crystal; symmetry; case; theory; remark; result
InAlN2; P3m1; +1% biaxial strain in the (0001) plane; PBE+D3(BJ); doubtful; average electronic part of the relative permittivity 6.176
GaAlSb2; P-4m2; -; RPBE; doubtful; average electronic part of the relative permittivity 13.71
K2AgInCl6; Fm-3m; -; DFT (PBEsol); doubtful; "average electronic part of the relative permittivity 3.782; n_avg (long-wavelength limit, mean over directions) 1.945"
Cu2AlGaS4; I-4; -3% biaxial strain in the (001) plane; DFT (PBE); doubtful; "average electronic part of the relative permittivity 7.655; n_avg (long-wavelength limit, mean over directions) 2.767"